Computed values

Mo2Co3NiSi6 [Pm]
functional: WC
remark: doubtful: it includes the strain energy of another functional's geometry
energy relative to the composition-weighted average of MoNi2Si3 and MoCo2Si3 in their R3m forms: 5.868 meV atom⁻¹